Calculations on Hf3TaP (hafnium tantalum phosphide) (Pm-3m) with WC yield a heat of formation of 0.01 eV per atom.

With HSE06 hybrid DFT, we obtain for intermetallic Ir2Ga3 (P-3m1) a wavenumber of the lowest-lying optical phonon at the Brillouin zone centre (negative if imaginary) of 115.8 1/cm.

Calculations on YTaGe (yttrium tantalum germanide) (P4/nmm) with r2SCAN meta-GGA yield a volume per atom of 21.1 Å³ per atom.

With r2SCAN meta-GGA, we obtain for LaPdNiP2 (I-4m2) a ρ0 × λ (∥ c) of 13.38 10⁻¹⁶ Ω m².